DFT results

TaSi2P4 in R3m was studied in r2SCAN+rVV10 (remark: the magnetic order is undecided), where its largest site-resolved magnetic moment equals 0.18 μ_B, its saturation magnetisation μ_0M_s equals 0.00 T, its absolute spin polarisation at the Fermi level equals 0.00 % and its energy gain of the FM state over the most stable alternative spin configuration equals -4 meV per magnetic atom.
Within HSE06, ZnReN3 in R3c is found to have a calculated band gap of 1.66 eV.
GaN in Pm-3n was studied in r2SCAN, where its formation energy equals -0.48 eV atom⁻¹. When GaN (P63mc) is measured, the formation enthalpy is -160 kJ/mol.
Within r2SCAN, TiNbRu2 in R-3m is found to have a crystal density of 9.43 g/cc, a cohesive energy per atom of 6.45 eV atom⁻¹ and a total DOS at the Fermi energy of 0.947 per eV per atom.
cubic hafnium(IV) nitride was studied in r2SCAN, where its κL along a at 300 K (BTE, r2SCAN) equals 6.65 W m-1 K-1, its r2SCAN lattice thermal conductivity κL in the b direction at 300 K from the phonon Boltzmann equation equals 6.65 W m-1 K-1, its c-axis κ_lat at 300 K from first-principles Boltzmann transport (r²SCAN) equals 6.65 W m-1 K-1, its Λ50 at 300 K (phonon BTE, r2SCAN) equals 11.5 nm, its isotope-pure κph at T = 300 K, averaged over directions (BTE, r2SCAN) equals 7.27 W m-1 K-1 and its 4-phonon to total scattering rate ratio for heat-carrying modes (phonon BTE, r2SCAN, 300 K) equals 5.0 %.
TlPrTe2 in R-3m was studied in r2SCAN+rVV10, where its average volume per atom equals 36.5 A^3/atom.
Sc2(CN2)3 in R-3c was studied in r2SCAN, where its static dielectric constant κ equals 11.2.
Within r2SCAN, Sr3TiSb in P4/nmm is found to have an average volume per atom of 40.3 A^3/atom.